Calculated properties

According to DFT-LDA, the (110) surface of CsCl-type CoSi [Pm-3m] (9.7 Å film) (remark: doubtful) has a work function of 5.1 eV. Measurements on CoSi (P213) find a work function of 4.87 eV (polycrystal).

At the DFT (r2SCAN) level, a neutral H interstitial in Na5Cl4Br [R-3m] (30-atom cell) shows a total spin magnetic moment of the cell of 1 μ_B and a maximum local spin moment of 0.337 μ_B.

According to PET-OMat-S (machine-learned potential), an Al$_{5}$PAs$_{4}$(100) slab [No. 44] (8.0 Å thin film) has a surface formation energy of 0.7 J m-2.

According to DFT (PBE), a ScVC$_{2}$(11-20) slab [No. 166] (4.6 Å thin film) has a work function of 3.9 eV.

At the PBEsol+D3 level, a (110) slab of K (~11 Å thick, outermost K replaced by Cs) shows a work function of 2.2 eV.

At the HSE06@PBE level, CsPbI$_{2}$Br [No. 123] shows a calculated band gap of 1.7 eV.

According to r2SCAN+D3(BJ), a neutral vacancy on the Se sublattice (site 3 of 3) in W$_{2}$SSe$_{3}$ [No. 2] (simulation box of 24 atoms) has a mean radial shift ⟨Δr⟩ of the defect's first neighbours (negative if inward) of -0.070 Å and a largest atomic shift in the host crystal of 0.093 Å.

At the PET-MAD-S 1.6 (machine-learned potential) level, SnF$_{2}$ [No. 225] shows a longitudinal sound speed in the polycrystalline material of 4.571 km s⁻¹, a shear sound speed (polycrystalline) of 2.018 km s⁻¹ and a Debye temperature derived from elastic moduli of 267.3 K. Experiment gives SnF2 (monoclinic, C2/c) a Debye temperature of 198.4 K (single crystal, 293 K, from elastic constants, from Hill average velocities).